Calculated properties

With DFT (r2SCAN), we obtain for RuReTa2 (space group Fm-3m) a net magnetic moment of 0.00 μB per atom. Calculations on BaK3SbTe (space group P-6m2) with hybrid DFT (HSE06) yield a calculated band gap of 1.54 eV. With DFT (r2SCAN), we obtain for Co2NpU (space group P2_13) a volume of 15.3 Å³ per atom. With DFT (r2SCAN), we obtain for Ba3KF6 (space group R-3m) a width of the clear window above the lowest plasmon of 7.78 eV, a width of the hyperbolic range of photon energy of 1.11 eV, a chroma C* of 18, a lightness L* of 38, a redness a* of -6 and a yellowness b* of -17. With DFT (r2SCAN), we obtain for TlTe (space group I4/mcm) (element: Te) a mean screening shift of Te 3d5/2 of 0.20 eV. With r2SCAN+rVV10, we obtain for AgLiBr2 (space group P-4m2) a net magnetic moment of 0.00 μB per atom. With r2SCAN+rVV10, we obtain for KNbB2O6 (space group R-3c) a formation energy of -2.71 eV per atom. Calculations on PdLaGe (space group Pnma) with a learned potential, Reuss's bound at 300 K, on a structure that the potential relaxed and DFT didn't yield a Reuss bulk modulus at 300 K by a learned potential of 83.5 GPa.